Computed values

When SrCaPdNiAs4 in P1 (uniaxial strain ε = +1% along [100]) is calculated with r²SCAN, the maximum first-shell bond length around calcium is 3.483 Å and the mean lateral strain ε_lat is -0.348 %.
When Ni3Ag6InSb in Cm (uniaxial strain ε = -1% along [010]) is calculated with GGA-PBEsol, the density of states N(E) averaged over approximately EF ± 0.4 eV is 0.516 states/eV per atom, the energy difference ΔE with respect to the unstrained lattice is 0.065 meV/atom and the tension-positive uniaxial stress is -0.315 GPa.
When Os2PO5 in I41/amd is calculated with r²SCAN, the a-axis lattice constant is 5.426 Å, the lattice parameter c is 12.77 Å, the mass per unit volume is 8.682 g/cm^3, the mean nearest-neighbour distance is 1.742 Å, the smallest first-neighbour distance of phosphorus is 1.530 Å and the maximum first-shell bond length around phosphorus is 1.530 Å.
When CdGa4As4Se in Cm (constrained to the CdGa4P4Se lattice) is calculated with HSE, the theoretical Eg is 1.82 eV.
We ran HLE17 on LiLa2AgO2S2 in P-4m2 and found that its harmonic average of the effective mass of holes over crystal directions is 0.777 mₑ.
When Nb10Si7 in P-31m is calculated with r²SCAN, the bulk elastic modulus is 198 GPa.
We ran MACE-MPA-0 (machine-learned potential) on Li2ZnSiO4 in C2/m and found that its formation enthalpy is -2.21 eV/atom.
When ZrPdAuPb in F-43m is calculated with TM, the formation enthalpy is -0.36 eV/atom.
When TiRhCu2 in I4/mmm is calculated with r²SCAN, the formation enthalpy is -0.41 eV/atom.
We ran GGA-PBEsol on NaCa2Ga4 in Immm (-2.25% biaxial strain in the (100) plane) and found that its average volume per atom is 22.7 Å3/atom.
When AgFeRh4Al2 in P4/mmm is calculated with MACE-MPA-0 (machine-learned potential), the average volume per atom is 14.3 Å3/atom.
We ran PBEsol+DMFT on Mo2Co5Rh in Amm2 and found that its max. long-lived d moment (PM state) is 0.294 μ_B, its highest instantaneous on-site magnetic moment of the d electrons is 1.773 μ_B and its effective mass enhancement is 1.530.